compound  space group  functional  remark  enthalpy of formation [eV per atom]
W$_2$O$_3$Br$_4$  C2/m, no. 12  DFT-LDA  doubtful: it includes the strain energy of another functional's geometry  -1.67